compound	symmetry	system	method	result
FeSi<sub>2</sub>Zr<sub>2</sub>	C2/m, monoclinic	uniaxial strain ε = -1% along [001]	PBEsol	density of states within about 0.2 eV of the Fermi energy 0.543 states/eV per atom; strain energy per atom 1.161 meV atom⁻¹; axial stress under uniaxial loading (tensile positive) -2.485 GPa
Re<sub>3</sub>Se<sub>4</sub>Te<sub>2</sub>	P3m1, trigonal	pressure: 3 GPa	rSCAN	density of states within about 0.2 eV of the Fermi energy 0.841 states/eV per atom